Simulation summary

We ran HSE06 on interstitial O near the interface of Al2SiO5 on GaN(0001) (5.4 Å into the GaN from interface 2, the N face, (000-1), of GaN against Al2SiO5, bonded to 4 Ga at charge +2, bonded to 3 Ga at charge -2) (remark: one site in one model; includes a wider rearrangement of the stack; the defect moves or rebonds away from this site; this method missed its lab check) and found that its defect transition level (+2/+1) above EV of GaN is 1.49 eV, its EC − Et (+2/+1, GaN) is 1.72 eV, its Et − Ev (+2/+1), a-Al₂SiO₅ is 2.44 eV, its Ec − E(+2/+1), amorphous Al₂SiO₅ is 3.28 eV, its defect transition level (+1/0) above EV of GaN is 1.59 eV and its EC − Et (+1/0, GaN) is 1.62 eV.
When substitutional Fe on the Ga site near the interface of Si₃N₄ on the polar faces of GaN (3.2 Å deep in GaN, interface 1, Ga-face (0001) GaN/Si₃N₄) is calculated with HISS (remark: one site in one model), the defect transition level (0/-1) above EV of GaN is 2.52 eV.
We ran r2SCAN on an O-vacancy–2H complex near the interface of an Al₂O₃ overlayer on GaN(0001) (a-Al₂O₃/GaN(0001) Ga-face, interface 1, 4.8 Å into the a-Al₂O₃) (remark: one site in one model; a metastable level in HSE06; the passivant doesn't stay bonded at the defect; a nearby site is lower; a lower state of another sort isn't counted; the same calculation in HSE06 missed its lab check) and found that its defect transition level (+4/+3) above EV of GaN is 1.54 eV.
We ran TASK on a V_O–H complex near the SiO₂/polar GaN interface (a-SiO₂/GaN(000-1) N-face, interface 2, 1.4 Å into the a-SiO₂) (remark: one site in one model; one charge is only metastable; the passivant doesn't stay bonded at the defect; the same calculation in HSE06 missed its lab check) and found that its defect transition level (+1/0) above EV of GaN is 3.94 eV.
When near-interface V_Ga, fully strained (pseudomorphic) Al₀.₂₅Ga₀.₇₅N on GaN(0001) (GaN side of interface 1, the Ga-face (0001) of GaN facing Al₀.₂₅Ga₀.₇₅N, 3.6 Å in, 4 N neighbours) is calculated with r2SCAN (remark: one site in one model; one charge is only metastable; the defect moves or rebonds away from this site; includes a wider rearrangement of the stack; the same calculation in HSE06 missed its lab check), the defect transition level (+4/+3) above EV of GaN is -0.42 eV.
When an Al vacancy near the pseudomorphic Al₀.₅Ga₀.₅N/GaN(0001) interface (GaN (000-1) N-face against Al₀.₅Ga₀.₅N, interface 2, 1.0 Å into Al₀.₅Ga₀.₅N, site bonded to 4 N) is calculated with TASK (remark: one site in one model; a metastable level in HSE06; the defect moves or rebonds away from this site; not converged with the cell's size; the same calculation in HSE06 missed its lab check), the defect transition level (+3/+2) above EV of GaN is 0.45 eV.